DFT results

Within r2SCAN, Ti3Al2O (P4_132) is found to have a ΔHf of -1.28 eV atom⁻¹. Within r2SCAN, Ba2ScPt4Ga3 (P-4m2) is found to have a ΔHf of -0.92 eV atom⁻¹. Within r2SCAN, BaCa2MgNi (P4/mmm) is found to have a ΔHf of -0.01 eV atom⁻¹. Pd2AuGa (Fmmm) was studied in r2SCAN, where its ΔHf equals -0.45 eV atom⁻¹. Within r2SCAN, Ba2GaSi (Amm2) is found to have a ΔHf of -0.50 eV atom⁻¹. Within r2SCAN, LiMoTcN3 (P21/m) is found to have a ΔHf of -0.53 eV atom⁻¹. Rb2TaBr6 (Fm-3m) was studied in r2SCAN+rVV10, where its ΔHf equals -1.51 eV atom⁻¹. RaYb2Mn2O7 (I4/mmm) was studied in r2SCAN+U, where its ΔHf equals -2.77 eV atom⁻¹. Within r2SCAN+rVV10, K2TiTeSe2 (Cmcm) is found to have a ΔHf of -1.34 eV atom⁻¹. Within r2SCAN, Pd2Au8Sn (C2/m) is found to have a ΔHf of -0.06 eV atom⁻¹. Li4RaN2 (I4_1/amd) was studied in r2SCAN, where its ΔHf equals -0.42 eV atom⁻¹. RaIn2Po4 (I422) was studied in r2SCAN+rVV10, where its ΔHf equals -0.73 eV atom⁻¹. Mg2In5Bi5 (C2/m) was studied in r2SCAN+rVV10, where its ΔHf equals -0.04 eV atom⁻¹. Within r2SCAN, Dy2W3O12 (C2/c) is found to have a ΔHf of -2.88 eV atom⁻¹. As measured, it has a formation enthalpy of -4636 kJ/mol (298 K). ScRh4CuAl2 (P4/mmm) was studied in r2SCAN, where its ΔHf equals -0.89 eV atom⁻¹. Within r2SCAN+rVV10, C16H15N3O4 (P-1) is found to have a ΔHf of -0.18 eV atom⁻¹. Within r2SCAN, Na4Ce3ThS8 (R-3m) is found to have a ΔHf of -2.04 eV atom⁻¹. Y2Ir2Zn (Immm) was studied in r2SCAN, where its ΔHf equals -0.84 eV atom⁻¹. Within r2SCAN, LiAg2PaS4 (P2/m) is found to have a ΔHf of -1.11 eV atom⁻¹. YCu2Ge (Cmcm) was studied in r2SCAN, where its ΔHf equals -0.46 eV atom⁻¹. Nb2PS10 (P2_12_12) was studied in r2SCAN+rVV10, where its ΔHf equals -0.69 eV atom⁻¹. Sr2AuSn (P4/mmm) was studied in r2SCAN, where its ΔHf equals -0.74 eV atom⁻¹. Pt6AgSn (P4/mmm) was studied in r2SCAN, where its ΔHf equals -0.17 eV atom⁻¹. Sc4AgGa2Al (R-3m) was studied in r2SCAN, where its ΔHf equals -0.51 eV atom⁻¹. Within r2SCAN, LuZn3As3 (P6_3/mmc) is found to have a ΔHf of -0.63 eV atom⁻¹. Within r2SCAN+rVV10, LaPtSb (F-43m) is found to have a ΔHf of -1.27 eV atom⁻¹. Within r2SCAN, La2Ni4GaP3 (P-4m2) is found to have a ΔHf of -0.97 eV atom⁻¹. Within r2SCAN+rVV10, Au3VSe4 (P-43m) is found to have a ΔHf of -0.21 eV atom⁻¹. AgZn2Ga8 (C2/m) was studied in r2SCAN, where its ΔHf equals 0.10 eV atom⁻¹. HfMnFe (Imma) was studied in r2SCAN, where its ΔHf equals -0.16 eV atom⁻¹. Cs2Tl3AgF12 (R-3m) was studied in r2SCAN, where its ΔHf equals -2.15 eV atom⁻¹. C3H7N3O3S (P2_1/c) was studied in r2SCAN+rVV10, where its ΔHf equals -0.45 eV atom⁻¹.